DFT results

RhAl in Pm-3m, dissolved Cd, rich limits set by the pure elements or spontaneous vacancies, ignoring other compounds
functional: RPBE on r2SCAN geometries
remark: the same calculation in r2SCAN missed its lab check
equilibrium activation energy for diffusion by the Al vacancy mechanism, relative to its most stable site (Rh-rich limit): 1.96 eV
activation energy for Al-vacancy-mediated diffusion at equilibrium under Al-rich conditions, referenced to the most stable site: 3.55 eV

Ni2Al3 in P-3m1, trigonal, W solute, element-rich limits at μ_i = μ_i(pure element) or where a vacancy formation energy reaches zero, other compounds neglected
functional: r2SCAN meta-GGA
remark: this method missed its lab check
equilibrium activation energy for diffusion by the Al vacancy mechanism, relative to its most stable site (Ni-rich limit): 3.10 eV
activation energy for Al-vacancy-mediated diffusion at equilibrium under Al-rich conditions, referenced to the most stable site: 4.42 eV

NbAl3 in I4/mmm, tetragonal, Sn solute, element-rich limits at μ_i = μ_i(pure element) or where a vacancy formation energy reaches zero, other compounds neglected
functional: r2SCAN meta-GGA
remark: this method missed its lab check
equilibrium activation energy for diffusion by the Al vacancy mechanism, relative to its most stable site (Nb-rich limit): 2.49 eV
activation energy for Al-vacancy-mediated diffusion at equilibrium under Al-rich conditions, referenced to the most stable site: 3.13 eV

PtAl2 in Fm-3m, cubic, Zn solute, element-rich limits at μ_i = μ_i(pure element) or where a vacancy formation energy reaches zero, other compounds neglected
functional: optB86b-vdW on r2SCAN geometries
remark: the same calculation in r2SCAN missed its lab check
equilibrium activation energy for diffusion by the Al vacancy mechanism, relative to its most stable site (Pt-rich limit): 1.91 eV
activation energy for Al-vacancy-mediated diffusion at equilibrium under Al-rich conditions, referenced to the most stable site: 4.28 eV